Computed values

Compound & Symmetry & Method & Remark & Hill shear modulus [GPa] & Polycrystalline Young's modulus (Hill) [GPa] & C11 [GPa] & C12 [GPa] & C13 [GPa] & C33 [GPa] \\
\hline
La$_2$MnAlO$_6$ & P4/mmm & GGA-PBEsol & doubtful & 105.3 & 268.8 & 355.2 & 141.0 & 118.7 & 339.9 \\